ZnF2 [#166], no spin; r2SCAN+rVV10; enthalpy of formation: -2.53 eV per atom [lab value: ZnF2 (P42/mnm): formation enthalpy = -736.4 kJ/mol (298 K)]
HfTaN2 [P63/mmc]; DFT (PBE); magnetic moment per atom: 0.00 Bohr magnetons per atom